Sc$_{6}$MoAs$_{2}$ (space group P$\bar{6}$2m, #189), (10$\bar{1}$0) surface plane, 12.6 Å film by HSE (remark: doubtful: it includes the strain energy of another functional's geometry) -> surface formation energy 1.02 J/m2
Y$_{2}$CS (space group P6$_{3}$/mmc, #194) by GGA-PBEsol -> V/N 18.6 Å³/atom
Fe2Pt, (001) film, about 11 Å thick, with Ni for the outermost Fe by HSE -> electronic DOS in a window of about ±0.2 eV centered on the Fermi energy 0.335 states/eV per atom, spin polarization around the Fermi energy -32.83 %, largest local spin magnetic moment μ$_{spin}$ 3.431 μB
SrW$_{2}$O$_{6}$ (space group C2/m, #12), V$_{W}^{0}$, 27-atom cell by evGW@r2SCAN -> calculated largest spacing between adjacent energy levels near the Fermi level 6.438 eV, calculated occupied-unoccupied gap 6.438 eV